| Compound | Case | Theory | Remark | Quadrupole coupling C_Q of ¹⁷O [MHz] | Field-gradient asymmetry η |
|---|---|---|---|---|---|
| a-InGaZnO<sub>4</sub> cooled at a rate of 3 × 10¹² K/s | O atom (bonded to 2 Ga and 1 Zn; 2.84 Å from the defect) at an O vacancy holding one H (charge +1; as H on metal; the missing O was bonded to 1 In, 1 Ga and 2 Zn; nearest metals Ga at 1.9 Å, Zn at 2.1 Å, Zn at 2.5 Å, In at 2.6 Å and Ga at 3.5 Å) | r²SCAN | such values missed their lab check; a learned potential made the glass | 4.08 | 0.44 |